## Sc2MnRh3 (No. 164)
PET-OMat-S (machine-learned potential) results
E_f: -0.75 eV per atom

## Pb2Mg2SSe3 (No. 99)
PET-OMAD-S (machine-learned potential) results
E_f: -0.85 eV per atom

## Mg4Pt2PdAg (No. 166)
GGA-PBEsol results
E_f: -0.65 eV per atom

## Pt3CuAl2 (P3m1)
GGA-PBEsol results
E_f: -0.50 eV per atom

## Mg2ScTiIr2Zn2 (No. 115)
r²SCAN results
E_f: -0.54 eV per atom

## Pb4SSe3 (No. 123)
GGA-PBEsol results
E_f: -0.53 eV per atom

## LuMnRuGe2 (I-4m2)
r²SCAN results
E_f: -0.62 eV per atom

## Ru3Ga (No. 221)
RPA@PBEsol results
remark: doubtful: it includes the strain energy of another functional's geometry
E_f: 0.13 eV per atom

## K3MoTe4 (No. 217)
MACE-MPA-0 (machine-learned potential) results
E_f: -0.60 eV per atom

## Ce2AgAuSn2 (P3m1)
WC results
remark: doubtful: it includes the strain energy of another functional's geometry
E_f: -0.62 eV per atom

## Ta2Nb4As3Bi3 (No. 8)
r²SCAN results
E_f: -0.15 eV per atom

## La4Ni8AgHgSb6 (I-42m)
GGA-PBEsol results
E_f: -0.65 eV per atom